First-principles data

When Os on Ti's site in rutile TiO2 (space group P42/mnm) (charge +3, spin 1/2, about D2h symmetry) is calculated with r²SCAN on HSE06 geometries, the total spin population on the O atoms is 0.29 electrons, the total spin population on the Os atoms is 0.64 electrons and the total spin population on the Ti atoms is 0.07 electrons.